Computed values

[BEEF-vdW] NbVIr2 (P4/mmm) (remark: doubtful: it includes the strain energy of another functional's geometry): ΔE_mix vs. P4/mmm NbIr and P4/mmm VIr = 13.30 meV atom⁻¹